At the DFT (r2SCAN) level, tetragonal Au3AgY2Mg2 in #107 shows an isotropic aggregate VS of 1.824 km/s and a Debye characteristic temperature from elastic data of 222.2 K. According to r2SCAN+SOC, Pb substituting for Mo in MoN in P3m1 (1 in 18) has an electronic density of states near the Fermi level (within about 0.4 eV) of 0.518 states/eV per atom. At the DFT (LDA) level, P substituting for Mg in calcium titanate-type magnesium aluminium oxide (16.7% P doping) (remark: doubtful) shows a theoretical largest energy gap near the Fermi level of 2.513 eV. At the SOGGA level, monoclinic Sc5AsTe5 in #12 (remark: doubtful: it includes the strain energy of another functional's geometry) shows an enthalpy of formation of -1.24 eV/atom. At the r2SCAN+rVV10 level, a neutral Co-on-Ti antisite defect (12-fold site) in trigonal CoTi6Se2 in #157 (supercell size: 27 atoms) shows an electronic density of states near the Fermi level (within about 0.4 eV) of 0.753 states/eV per atom. According to DFT (LDA), a neutral Nb-on-Hf antisite in AlHfNbO6 in P42nm (36-atom cell, from the pure elements) (remark: doubtful: it includes the strain energy of another functional's geometry) has a defect formation enthalpy ΔHf of 2.89 eV. According to DFT (PBEsol), a neutral Ge monovacancy (site 7 of 8) in monoclinic PdPtTi2Ge2 in #6 (supercell size: 48 atoms) (remark: doubtful) has a net spin magnetic moment per cell of 0.200 μ_B and a maximum site-projected spin moment of 0.035 μ_B. According to hybrid DFT (HSE06), tetragonal BiRhBa2N in #123 has an electronic density of states near the Fermi level (within about 0.4 eV) of 0.290 states/eV per atom. According to DFT (r2SCAN), Zr substituting for Ti in monoclinic Al6WTi in #12 (on 1 of 6 sublattice sites) has an energy of substitution of 0.00 eV. According to DFT (LDA), a neutral Hg monovacancy in tetragonal HgTl2SiSe4 in #121 (32-atom cell, chemical potentials of the pure elements) (remark: doubtful: it includes the strain energy of another functional's geometry) has a defect formation enthalpy ΔHf of 1.97 eV. At the rSCAN level, a neutral Ru monovacancy in tetragonal Al3CoRu2 in #123 (24-atom cell, chemical potentials of the pure elements) (remark: doubtful: it includes the strain energy of another functional's geometry) shows a defect formation enthalpy ΔHf of 1.44 eV. At the r2SCAN+SOC level, a neutral Ta-on-Zr antisite defect in trigonal TaZr2Hf2Se10 in #164 (supercell size: 45 atoms) shows an electronic density of states near the Fermi level (within about 0.4 eV) of 0.276 states/eV per atom.